Calculated properties

According to SevenNet-0 (machine-learned potential), α-GaPO$_{4}$ [P3$_{1}$21] has an E$_{form}$ of -2.16 eV/atom. Measurements on it find a formation enthalpy of -1413 kJ/mol (trigonal).